Task: estimate the GLLB-SC result for zinc-blende SiGe ((001)-plane biaxial strain: +1%).
Answer: mean electron mass 0.28 electron masses

Task: estimate the PBEsol+D3(BJ) result for β-Li$_{3}$Sb (+3.6% shear, axes [001] and [110]) (remark: doubtful: differences from other cells or methods may come from unequal k-meshes, smearings or other settings).
Answer: mean electron mass 0.37 electron masses

Task: estimate the PBE result for GeSiO$_{4}$ (space group Cmmm, #65).
Answer: mean electron mass 0.31 electron masses

Q: What does PBE give for CsNa$_{3}$F$_{4}$ (space group Pm$\bar{3}$m, #221)?
A: The mean electron mass is 0.54 electron masses.